Calculated properties

Ag at the Σ3 (111)[1-10] symmetric tilt grain boundary in bcc Mo, 1.45 solute atoms per nm² by r2SCAN meta-GGA (remark: this method missed its lab check) → solute segregation energy from its most stable site in bulk Mo to the most favourable segregation site (negative for exothermic segregation) -1.32 eV
N on O's site in amorphous In-Ga-Zn oxide (In:Ga:Zn = 1:3:2), charge -1, as a nitride ion, with N bonded to Ga at 1.88 Å, Ga at 1.90 Å, Zn at 1.98 Å, Ga at 1.99 Å by r2SCAN meta-GGA (remark: a learned potential made the glass) → wavenumber of the highest harmonic normal mode of the defect in a frozen host 711 cm⁻¹, q_Bader of that N -1.64 e
a-InGaZnO (In:Ga:Zn = 1:3:6), Ga atom (bonded to 4 O; 3.82 Å from the defect) at an O vacancy holding one H (charge -1; as H on metal; the missing O was bonded to 1 In and 2 Zn; nearest metals Zn at 1.8 Å, In at 2.1 Å, Zn at 2.8 Å, Zn at 2.8 Å and Zn at 3.0 Å) by LAK on r2SCAN geometries (remark: such values missed their lab check; a learned potential made the glass; it may ionize in a larger cell; metals trap two of the electrons, and in HSE06 such forms are almost never as stable as charge +1) → ⁷¹Ga NMR quadrupolar coupling parameter C_Q 25.6 MHz
α-alumina (space group R-3c), P-for-Al substitution, N↑ − N↓ equivalent to 0 μB at q = -2 and 1 μB at q = -3 by HSE06 + one-dimensional multiphonon theory (remark: one charge is never the lowest (negative U); such values missed their lab check badly, and real capture can be far faster) → σ_n(T = 300 K) for direct multiphonon capture of an electron at a defect of charge -2 6.1e-23 cm², σ_n(T = 450 K) for direct multiphonon capture of an electron at a defect of charge -2 1.4e-21 cm², electron capture coefficient C_n at 300 K by direct multiphonon capture, initial charge state -2 1.1e-15 cm³/s, E_σ for electron capture near 300 K, initial charge state q = -2 0.22 eV
HZO (space group P-1), Ga-for-Zr substitution, ordered alloy by HSE06 hybrid DFT (remark: the host's gap may be too narrow; not checked against measurements) → (+/-) CTL above the VBM 1.17 eV, (+/-) CTL below the CBM 4.27 eV
beta-gallium oxide, O self-interstitial, charge -1, spin 1/2, about Ci symmetry, nucleus: Ga with 4 O at 1.83 to 1.91 Å, 4.58 Å from the atom with the most spin, mean of 2 alike by r2SCAN on HSE06 geometries (remark: this charge is never the stable one; the isotropic part lacks core polarization; in a test radical the isotropic part was over 25% off the all-electron value) → ⁶⁹Ga isotropic hyperfine coupling -6.30 MHz, axial hyperfine coupling constant b of ⁶⁹Ga (with A∥ = a + 2b) 0.47 MHz
gas-phase ion-pair formation e⁻ + HfCl3(NEtMe) → HfCl2(NEtMe)⁺ (rearranged) + Cl⁻ + e⁻ by r2SCAN-D4//ωB97X-D3(BJ) (remark: not checked against measurements) → thermochemical threshold at 0 K 8.17 eV
bare Ru(0001) surface, inhibitor layer of CF3C2H4SH (bound by CF3C2H4SH → C3H4SF3* + ½ H2), simulation cell cross-section 1.57 nm² by optB88-vdW//r2SCAN+rVV10 (remark: r2SCAN+rVV10 missed its lab check on layers' densities and losses) → incremental reaction energy per molecule from 0 to 0.6 molecules per nm² -2.36 eV, incremental reaction energy per molecule from 0.6 to 1.3 molecules per nm² -2.34 eV, incremental reaction energy per molecule from 1.3 to 1.9 molecules per nm² -2.35 eV, incremental reaction energy per molecule from 1.9 to 2.5 molecules per nm² -2.38 eV, incremental reaction energy per molecule from 2.5 to 3.2 molecules per nm² -2.38 eV, incremental reaction energy per molecule from 3.2 to 3.8 molecules per nm² -2.47 eV
hafnium silicate (space group I4_1/amd), interstitial Mg atom, in the lowest-lying minimum on its diffusion path by r2SCAN meta-GGA (remark: not checked against measurements) → relaxation volume of the defect with charge +2, electron chemical potential at the VBM 8.4 Å^3, ΔV_rel (q = +2, E_F = E_C) 16.4 Å^3
gas-phase dissociation GeF4(thf)⁻ (in loosely held pieces) → GeF3(thf) + F⁻, thf: tetrahydrofuran by ωB97M-V//ωB97X-D3(BJ) (remark: not checked against measurements) → energy change on dissociation at 0 K 3.15 eV
gas-phase reaction LaCp3(py) → LaCp3 + pyridine, py: pyridine by PBE0-D3(BJ) (remark: not checked against measurements) → reaction enthalpy for bond cleavage at 298 K 77.6 kJ/mol, entropy of reaction at 298 K and 1 bar 162 J/(mol K)
NaTl-type LiZn (space group Fd-3m), monocrystalline with (110) top facet, current flow along [1-10], zero surface specularity by r2SCAN + a Boltzmann size-effect model (remark: not checked against measurements; its bulk resistivity comes from a calculation that missed its lab check) → resistivity at 295 K for a film thickness of 5 nm 13.6 micro-ohm cm, resistivity at 295 K for a film thickness of 10 nm 10.7 micro-ohm cm, resistivity at 295 K for a film thickness of 20 nm 8.97 micro-ohm cm
pair of neutral B and Cu atoms in vacuum, putative electronic ground state by scalar-relativistic r2SCAN → E_HOMO at R = 0.8 Å -4.61 eV, E_HOMO at R = 0.9 Å -4.60 eV, E_HOMO at R = 1 Å -4.58 eV, E_HOMO at R = 1.1 Å -4.53 eV, E_HOMO at R = 1.2 Å -4.46 eV, E_HOMO at R = 1.3 Å -4.38 eV
nickel monoaluminide (space group Pm-3m), Hf-for-Ni substitution by LAK + defect scattering theory (remark: not checked against measurements) → Δρ_0/c in the dilute limit 17.0 μΩ cm per at.%
Hf(OEt)4 adsorbed on bare Co(0001), 0.68 intact molecules per nm² by rev-vdW-DF2 (remark: the same calculation in r2SCAN+rVV10 missed its lab check; counts from the monomer, though the vapour can be largely dimers) → energy of adsorption, negative when adsorption is favorable -1.86 eV
adlayer of EtCp on Si-terminated IrSi(011) (axes b < a < c), cell cross-section 1.57 nm^2 by rev-vdW-DF2 (remark: not checked against measurements) → average formation energy per adsorbed species at 5.1 per square nanometre, relative to CH4 and H2 in the gas phase 6.51 eV
Si(001)-(2×1):H, reaction SiH3CH3(g) + H* → SiH2CH3* + H2(g) (exchange with a surface group; the two bonds swap partners) at a surface Ge atom next to Si, slab area 2.36 nm² per cell by HSE06-D3(BJ)//r2SCAN+rVV10 (remark: its k-points omit Γ, so the gap may be too wide) → theoretical thin-slab band gap including surface states before the reaction 2.42 eV, vacuum-referenced highest occupied level of the unreacted slab -5.62 eV, slab LUMO energy relative to vacuum before the reaction step -3.20 eV, theoretical thin-slab band gap with surface states for the activated complex 1.72 eV, theoretical E_LUMO − E_HOMO of the thin slab after the step (surface states counted, any volatile product removed) 2.41 eV, post-reaction HOMO level of the slab relative to E_vac (any gaseous by-product removed) -5.52 eV
dissociation of adsorbed SiClCH2CHCH2 into adsorbed SiCH2CHCH2 and an adsorbed Cl atom on Ni-terminated δ-Ni2Si(100) (axes b < a < c) by harmonic transition-state theory on rev-vdW-DF2 (remark: this method missed its lab check on barriers) → log10 of the forward rate constant in s⁻¹ at 200 °C 9.7, log10 of the forward rate constant in s⁻¹ at 300 °C 10.2, log10 of the forward rate constant in s⁻¹ at 400 °C 10.6, log10 of the reverse reaction rate per site in s⁻¹ at unit coverages and 300 °C 8.4
transition state of the gas-phase ligand exchange Pt(MeCp)(CH3)3 + BH3 → PtH(MeCp)(CH3)2 + BH2CH3, reaction path with spin multiplicity 1 by ωB97X-D3(BJ) → r_Pt–C (breaking bond) 2.07 Å, Mayer bond order (MBO) of the Pt–C bond being broken 0.79, r_B–H (breaking bond) 1.22 Å, Mayer bond order (MBO) of the B–H bond being broken 0.82, Pt-H distance (forming bond) 2.11 Å, forming-bond Pt-H Mayer BO 0.12
Cu2O (111) surface, no adsorbates, ligand transfer O* + NbF5 → O-NbF4* + F*, which hands F to a top Cu atom (originally bonded to 1 O), 1.24 nm^2 surface supercell by rev-vdW-DF2//r2SCAN+rVV10 (remark: not checked against measurements; a higher saddle may lie on the way; a lower path may exist; a spin crossing wasn't calculated; much of the barrier may be the way back from a partly reacted state) → apparent activation barrier relative to the separated reactants -0.70 eV, energy barrier for the back reaction 0.02 eV
wurtzite GaN with Sc on 41.7% of the cation sites, with the dopants filling adjacent basal planes in turn, stress-free, Ga28Sc20N48 cell by HSE06 hybrid DFT (remark: the same calculation in r2SCAN+rVV10 missed its lab check) → high-frequency dielectric constant perpendicular to the c axis 5.49, electronic dielectric constant along [0001] 5.47
a-SiO2 (4.1 OH/nm²), Hf atom (in C3H9HfNO; bonded to O and N, and to 2 O of the surface) of the adsorbed product of the step (O)2Hf(NEtMe)2* + H2O → (O)2Hf(NEtMe)(OH)* + HNEtMe (earlier: Hf(NEtMe)4 binds at O-H and loses NEtMe as HNEtMe, then the grafted group loses NEtMe as HNEtMe to another O-H), adsorbate coverage of 0.69 per nm² by r2SCAN on r2SCAN+rVV10 geometries (remark: one small patch, and a learned potential made the glass; the surface is metastable, as it has a lower form; the product may have lower forms) → ground-state Bader charge of Hf 2.53 e, Hf Bader charge (core-hole state, incl. hole charge) 2.65 e, adsorbate Bader electron gain in the core-hole state (overstates charge transfer) 0.36
reaction Mo(Cp)* + H* → Mo* + CpH* on Mo/Si-terminated tetragonal MoSi2(110) by optB88-vdW//rev-vdW-DF2 (remark: this method puts whole depositions too far uphill) → reaction energy for separately adsorbed reactants and products 1.38 eV
cerium-doped Hf0.5Zr0.5O2 in the polar Pca2_1 phase, Ce on 6.25% of cation sites, (111) thin film under -1% epitaxial strain, equal biaxial, one Hf15Zr15Ce2O64 SQS supercell, single-domain, Cartesian 1 along the longest lattice vector of the polar cell, 3 along +P with fluorite as the zero of polarization by DFT-LDA (remark: not checked against measurements) → C11 421 GPa, C22 408 GPa, C33 385 GPa, C23 145 GPa, C13 144 GPa, C12 181 GPa